Computed values

BaHf(BO3)2 (R-3, no. 148) by r²SCANh → net magnetic moment 0.0 μB/atom
LiCuGe (Pnma) by r2SCAN → net magnetic moment 0.0 μB/atom